formula  space group  system  theory  remark  result
4H-silicon carbide  -  complex of Si on the C site and a Mg dopant on a Si site, 4H polytype, charge +3, spin 1/2, on the quasi-cubic site of C and the quasi-cubic site of Si, about Cs symmetry, nucleus: Si with 4 C at 1.88 to 1.93 Å, 2.93 Å from the atom with the most spin  DD-PBE0 on HSE06 geometries  -  integrated spin magnetization in the atom's Voronoi volume 0.015 electrons
silicon-I  -  complex of Ni at an interstitial site and substitutional Zn, charge 0, spin 1, about C3v symmetry, nucleus: Si with 3 Si at 2.34 to 2.36 Å, 1 Ni at 2.49 Å and 1 Zn at 2.51 Å, 2.49 Å from the atom with the most spin, mean of 3 alike  PBEsol on HSE06 geometries  the ground state is unsure  integrated spin magnetization in the atom's Voronoi volume 0.143 electrons
monoclinic zirconium dioxide  #14  complex of a Si dopant on a Zr site and a Hf dopant on a Zr site, charge -1, spin 1/2, about C1 symmetry, nucleus: Hf with 7 O at 2.04 to 2.26 Å, part of the defect, 3.45 Å from the atom with the most spin  HSE06  -  integrated spin magnetization in the atom's Voronoi volume 0.009 electrons; p-projected spin magnetization within the atom's PAW sphere 0.001 electrons; d-projected spin magnetization within the atom's PAW sphere 0.009 electrons
HfZrO4  Pc  F on O's site next to F on O's site, polar orthorhombic phase, Hf and Zr in alternate (001) planes, charge +1, spin 1/2, on the O site with 1 Hf and 2 Zr at a mean 2.11 Å and the O site with 2 Hf and 1 Zr at a mean 2.11 Å, about C1 symmetry, nucleus: Zr with 7 O at 2.06 to 2.26 Å, 3.42 Å from the atom with the most spin  r2SCAN on HSE06 geometries  this charge is never the stable one  integrated spin magnetization in the atom's Voronoi volume 0.027 electrons
hexagonal lanthana  -  Co dopant on a La site, charge -2, spin 1, about C1 symmetry, nucleus: La with 7 O at 2.33 to 2.99 Å, 3.43 Å from the atom with the most spin, mean of 2 alike  PBEsol on HSE06 geometries  -  integrated spin magnetization in the atom's Voronoi volume -0.004 electrons
monoclinic hafnia  -  complex of a Sr dopant on a Hf site and a N dopant on an O site, charge +2, spin 1/2, on the O site with 3 Hf at a mean 2.08 Å, about C1 symmetry, nucleus: Hf with 7 O at 2.02 to 2.24 Å and 1 N at 2.56 Å, 2.56 Å from the atom with the most spin  PBEsol on HSE06 geometries  -  integrated spin magnetization in the atom's Voronoi volume 0.005 electrons
w-aluminum nitride  -  Au dopant on an Al site, charge -1, spin 1/2, about C3v symmetry, nucleus: Au with 4 N at 2.15 to 2.20 Å, part of the defect and with the most spin  DD-PBE0 on HSE06 geometries  -  integrated spin magnetization in the atom's Voronoi volume 0.396 electrons
ZB gallium arsenide  -  Fe at an interstitial site, charge +2, spin 2, about C3v symmetry, nucleus: Ga with 4 As at 2.43 to 2.52 Å and 1 Fe at 3.00 Å, 3.0 Å from the atom with the most spin, mean of 3 alike  DD-PBE0 on HSE06 geometries  -  integrated spin magnetization in the atom's Voronoi volume -0.001 electrons